{"formula": "TiPt3Au2", "sg": "Cmmm", "xc": "HSE", "electronic density of states near the Fermi level (within about 0.2 eV) [states/eV per atom]": 0.347}
{"formula": "YCuO3", "sg": "Pm-3m", "xc": "GGA-PBEsol", "Poisson's ratio (Voigt–Reuss–Hill average)": 0.308, "longitudinal sound speed in the polycrystalline material [km/s]": 7.093, "transverse sound velocity v_t of the polycrystalline aggregate [km/s]": 3.733, "Debye temperature Θ_D from the average sound velocity [K]": 568.9}